When FeSi2 (Cmce) is measured, the band gap is 0.85 eV (β, direct, approximate). With HSE06+D3, we obtain for beta-iron disilicide a calculated band gap of 1.75 eV. Calculations on CsNbB2O6 (space group Pmn21) (on the r2SCAN structure) with HISS yield a calculated band gap of 5.59 eV.